DFT results

Al substituting for Ru at the Σ3 (112)[1-10] symmetric tilt grain boundary in CsCl-type RuAl, substituting on the most open Ru site, one antisite atom per 0.87 nm² / r²SCAN (remark: not checked against measurements; the host has moments that may be an artifact) / ΔE_seg from a substitutional site in bulk RuAl (negative = attractive) -0.25 eV